C10H8N2O2S in P-1 by r2SCAN+rVV10 shifted to the HSE06 gap => onset of direct absorption at 1 per μm 3.78 eV, computed onset above band gap 0.12 eV, onset of direct absorption at 10 per μm 3.99 eV, direct absorption at 589 nm 0.00 per μm, efficiency of an ideal solar cell 0.5 μm thick by direct absorption 0.3 %
C11H13ClN2O2 in P21 by r2SCAN+rVV10 shifted to the HSE06 gap => onset of direct absorption at 1 per μm 4.17 eV, computed onset above band gap 0.00 eV, onset of direct absorption at 10 per μm 4.21 eV, direct absorption at 589 nm 0.00 per μm, efficiency of an ideal solar cell 0.5 μm thick by direct absorption 0.0 %
Cs2Hf(BO3)2 in R-3m by r2SCAN+rVV10 shifted to the HSE06 gap => onset of direct absorption at 1 per μm 6.62 eV, computed onset above band gap 0.91 eV, onset of direct absorption at 10 per μm 7.35 eV, direct absorption at 589 nm 0.00 per μm, efficiency of an ideal solar cell 0.5 μm thick by direct absorption 0.0 %
Rb2Co(H2P2O7)2·2H2O in P-1 by r2SCAN+U shifted to the HSE06 gap => onset of direct absorption at 1 per μm 6.34 eV, computed onset above band gap 1.19 eV, onset of direct absorption at 10 per μm 8.32 eV, direct absorption at 589 nm 0.00 per μm, efficiency of an ideal solar cell 0.5 μm thick by direct absorption 0.0 %
Na3AlBr6 in Cmc21 by r2SCAN+rVV10 shifted to the HSE06 gap => onset of direct absorption at 1 per μm 4.85 eV, computed onset above band gap 0.50 eV, onset of direct absorption at 10 per μm 6.22 eV, direct absorption at 589 nm 0.00 per μm, efficiency of an ideal solar cell 0.5 μm thick by direct absorption 0.0 %
ZrBr2Cl2 in P2/c by r2SCAN+rVV10 shifted to the HSE06 gap => onset of direct absorption at 1 per μm 4.09 eV, computed onset above band gap 0.05 eV, onset of direct absorption at 10 per μm 4.20 eV, direct absorption at 589 nm 0.00 per μm, efficiency of an ideal solar cell 0.5 μm thick by direct absorption 0.0 %
BaCaV2O7 in Pnma by r2SCAN shifted to the HSE06 gap => onset of direct absorption at 1 per μm 4.86 eV, computed onset above band gap 0.01 eV, onset of direct absorption at 10 per μm 5.22 eV, direct absorption at 589 nm 0.00 per μm, efficiency of an ideal solar cell 0.5 μm thick by direct absorption 0.0 %
strontium magnesium tetrafluoride in Cmc21 by r2SCAN shifted to the HSE06 gap => onset of direct absorption at 1 per μm 9.21 eV, computed onset above band gap 0.09 eV, onset of direct absorption at 10 per μm 9.85 eV, direct absorption at 589 nm 0.00 per μm, efficiency of an ideal solar cell 0.5 μm thick by direct absorption 0.0 %
MgCoGeO4 in Imma by r2SCAN+U shifted to the HSE06 gap => onset of direct absorption at 1 per μm 4.29 eV, computed onset above band gap 1.10 eV, onset of direct absorption at 10 per μm 5.52 eV, direct absorption at 589 nm 0.00 per μm, efficiency of an ideal solar cell 0.5 μm thick by direct absorption 0.2 %
Cs3GdSb2O6 in P-3m1 by r2SCAN shifted to the HSE06 gap => onset of direct absorption at 1 per μm 3.87 eV, computed onset above band gap 0.07 eV, onset of direct absorption at 10 per μm 4.34 eV, direct absorption at 589 nm 0.00 per μm, efficiency of an ideal solar cell 0.5 μm thick by direct absorption 0.1 %
C12H13F3N2O5 in P1 by r2SCAN+rVV10 shifted to the HSE06 gap => onset of direct absorption at 1 per μm 3.23 eV, computed onset above band gap 0.01 eV, onset of direct absorption at 10 per μm 3.24 eV, direct absorption at 589 nm 0.00 per μm, efficiency of an ideal solar cell 0.5 μm thick by direct absorption 2.6 %
Bi2CuSbO6 in P21/c by r2SCAN shifted to the HSE06 gap => onset of direct absorption at 1 per μm 2.99 eV, computed onset above band gap 0.11 eV, onset of direct absorption at 10 per μm 3.26 eV, direct absorption at 589 nm 0.00 per μm, efficiency of an ideal solar cell 0.5 μm thick by direct absorption 4.5 %
C4H9Cl3Sn in P21/m by r2SCAN+rVV10 shifted to the HSE06 gap => onset of direct absorption at 1 per μm 4.57 eV, computed onset above band gap 0.07 eV, onset of direct absorption at 10 per μm 4.65 eV, direct absorption at 589 nm 0.00 per μm, efficiency of an ideal solar cell 0.5 μm thick by direct absorption 0.0 %
Ca2AcNbN4 in Pmn21 by r2SCAN shifted to the HSE06 gap => onset of direct absorption at 1 per μm 3.41 eV, computed onset above band gap 0.41 eV, onset of direct absorption at 10 per μm 3.92 eV, direct absorption at 589 nm 0.00 per μm, efficiency of an ideal solar cell 0.5 μm thick by direct absorption 1.7 %
GdHAt2 in P63/mmc by r2SCAN+rVV10 shifted to the HSE06 gap => onset of direct absorption at 1 per μm 3.50 eV, computed onset above band gap 0.25 eV, onset of direct absorption at 10 per μm 3.90 eV, direct absorption at 589 nm 0.00 per μm, efficiency of an ideal solar cell 0.5 μm thick by direct absorption 1.2 %
RbAuSiS3 in C2/m by r2SCAN+rVV10 shifted to the HSE06 gap => onset of direct absorption at 1 per μm 3.34 eV, computed onset above band gap 0.65 eV, onset of direct absorption at 10 per μm 4.33 eV, direct absorption at 589 nm 0.00 per μm, efficiency of an ideal solar cell 0.5 μm thick by direct absorption 2.2 %
CsYCdCl6 in P312 by r2SCAN+rVV10 shifted to the HSE06 gap => onset of direct absorption at 1 per μm 5.84 eV, computed onset above band gap 0.17 eV, onset of direct absorption at 10 per μm 6.21 eV, direct absorption at 589 nm 0.00 per μm, efficiency of an ideal solar cell 0.5 μm thick by direct absorption 0.0 %
K3AgCr2O8 in P-3m1 by r2SCAN shifted to the HSE06 gap => onset of direct absorption at 1 per μm 3.71 eV, computed onset above band gap 0.03 eV, onset of direct absorption at 10 per μm 3.77 eV, direct absorption at 589 nm 0.00 per μm, efficiency of an ideal solar cell 0.5 μm thick by direct absorption 0.5 %
HfTeO5 in C2/c by r2SCAN shifted to the HSE06 gap => onset of direct absorption at 1 per μm 4.93 eV, computed onset above band gap 1.03 eV, onset of direct absorption at 10 per μm 5.79 eV, direct absorption at 589 nm 0.00 per μm, efficiency of an ideal solar cell 0.5 μm thick by direct absorption 0.0 %
CaZn(AsO4)F in C2/c by r2SCAN shifted to the HSE06 gap => onset of direct absorption at 1 per μm 6.06 eV, computed onset above band gap 0.73 eV, onset of direct absorption at 10 per μm 6.68 eV, direct absorption at 589 nm 0.00 per μm, efficiency of an ideal solar cell 0.5 μm thick by direct absorption 0.0 %
Ba2Ta6O15(TeO3)2 in C2/m by r2SCAN shifted to the HSE06 gap => onset of direct absorption at 1 per μm 4.81 eV, computed onset above band gap 0.41 eV, onset of direct absorption at 10 per μm 5.17 eV, direct absorption at 589 nm 0.00 per μm, efficiency of an ideal solar cell 0.5 μm thick by direct absorption 0.0 %
Ag2ScAlO4 in P-3m1 by r2SCAN shifted to the HSE06 gap => onset of direct absorption at 1 per μm 4.41 eV, computed onset above band gap 1.45 eV, onset of direct absorption at 10 per μm 4.45 eV, direct absorption at 589 nm 0.00 per μm, efficiency of an ideal solar cell 0.5 μm thick by direct absorption 0.0 %
NaAsP2O8 in C2/m by r2SCAN shifted to the HSE06 gap => onset of direct absorption at 1 per μm 5.04 eV, computed onset above band gap 0.49 eV, onset of direct absorption at 10 per μm 5.83 eV, direct absorption at 589 nm 0.00 per μm, efficiency of an ideal solar cell 0.5 μm thick by direct absorption 0.0 %
Ag2CdIBr3 in P1 by r2SCAN+rVV10 shifted to the HSE06 gap => onset of direct absorption at 1 per μm 2.93 eV, computed onset above band gap 0.08 eV, onset of direct absorption at 10 per μm 4.25 eV, direct absorption at 589 nm 0.00 per μm, efficiency of an ideal solar cell 0.5 μm thick by direct absorption 5.5 %
K3Cd2ZnF9 in P-3m1 by r2SCAN shifted to the HSE06 gap => onset of direct absorption at 1 per μm 7.35 eV, computed onset above band gap 1.94 eV, onset of direct absorption at 10 per μm 7.61 eV, direct absorption at 589 nm 0.00 per μm, efficiency of an ideal solar cell 0.5 μm thick by direct absorption 0.0 %
C14H16MgN2O12 in P-1 by r2SCAN+rVV10 shifted to the HSE06 gap => onset of direct absorption at 1 per μm 3.81 eV, computed onset above band gap 0.05 eV, onset of direct absorption at 10 per μm 3.99 eV, direct absorption at 589 nm 0.00 per μm, efficiency of an ideal solar cell 0.5 μm thick by direct absorption 0.2 %
Ba2OSe in Pnma by r2SCAN+rVV10 shifted to the HSE06 gap => onset of direct absorption at 1 per μm 3.16 eV, computed onset above band gap 0.18 eV, onset of direct absorption at 10 per μm 3.77 eV, direct absorption at 589 nm 0.00 per μm, efficiency of an ideal solar cell 0.5 μm thick by direct absorption 2.8 %
magnesium aluminum oxide in Cm by r2SCAN shifted to the HSE06 gap => onset of direct absorption at 1 per μm 6.82 eV, computed onset above band gap 0.34 eV, onset of direct absorption at 10 per μm 7.58 eV, direct absorption at 589 nm 0.00 per μm, efficiency of an ideal solar cell 0.5 μm thick by direct absorption 0.0 %
monocalcium ferrite in Cmcm by r2SCAN+U shifted to the HSE06 gap => onset of direct absorption at 1 per μm 3.31 eV, computed onset above band gap 0.32 eV, onset of direct absorption at 10 per μm 3.66 eV, direct absorption at 589 nm 0.00 per μm, efficiency of an ideal solar cell 0.5 μm thick by direct absorption 1.9 %
Gd3Fe4AmO12 in Pm by r2SCAN+U shifted to the HSE06 gap => onset of direct absorption at 1 per μm 3.24 eV, computed onset above band gap 0.08 eV, onset of direct absorption at 10 per μm 4.29 eV, direct absorption at 589 nm 0.00 per μm, efficiency of an ideal solar cell 0.5 μm thick by direct absorption 1.6 %
monocalcium silicate in P21/c by r2SCAN shifted to the HSE06 gap => onset of direct absorption at 1 per μm 7.20 eV, computed onset above band gap 0.46 eV, onset of direct absorption at 10 per μm 8.18 eV, direct absorption at 589 nm 0.00 per μm, efficiency of an ideal solar cell 0.5 μm thick by direct absorption 0.0 %
KAgC2 in P4/mmm by r2SCAN shifted to the HSE06 gap => onset of direct absorption at 1 per μm 3.94 eV, computed onset above band gap 0.62 eV, onset of direct absorption at 10 per μm 3.98 eV, direct absorption at 589 nm 0.00 per μm, efficiency of an ideal solar cell 0.5 μm thick by direct absorption 0.1 %